compound; space group; theory; remark; mixing enthalpy with respect to Cmcm La₃NbO₇ and Cmcm Y₃NbO₇ [meV per atom]
NbY₂LaO₇; #63; PBEsol; doubtful: the cell and its end members may not have kept one structure; -29.97
NbYLa₂O₇; #40; WC; doubtful: it includes the strain energy of another functional's geometry; -14.05
Nb₂Y₅LaO₁₄; #12; PBE; doubtful: it includes the strain energy of another functional's geometry; -17.39